DFT results

Q: What does harmonic transition-state theory on rev-vdW-DF2 give for the reaction Ru(EtCp)2* + O* → Ru(EtCp)* + cyclo[C(CH2CH3)(O)CHCHCHCH]* on Ru(0001) (remark: this method missed its lab check on barriers; the path may rise further; only an estimate, as no saddle converged)?
A: The log10 of the forward rate constant in site⁻¹ s⁻¹ at 200 °C and unit coverages is 1.4, the log10 of the forward rate constant in site⁻¹ s⁻¹ at 300 °C and unit coverages is 3.3, the log10 of the forward rate constant in site⁻¹ s⁻¹ at 400 °C and unit coverages is 4.7 and the log10 of the backward rate constant in site⁻¹ s⁻¹ at 300 °C and unit coverages is -3.6.

Task: estimate the harmonic transition-state theory on optB88-vdW//rev-vdW-DF2 result for the surface reaction Mo(N(CH$_3$)$_2$)4(ads) → Mo(CH$_3$NCH$_2$)(N(CH$_3$)$_2$)3(ads) + H(ads) on Mo(110) at a preadsorbed Si coverage of 11.4 nm⁻² (slab cell with a surface area of 1.75 nm²) (remark: the same calculation in rev-vdW-DF2 missed its lab check on clean surfaces' barriers; includes a transfer of charge that depends on the cell, and is probably overstated; may be too fast, as any rise to the separated fragments isn't counted).
Answer: log10 of the forward rate constant in s⁻¹ at 200 °C 7.5, log10 of the forward rate constant in s⁻¹ at 300 °C 8.3 and log10 of the forward rate constant in s⁻¹ at 400 °C 8.9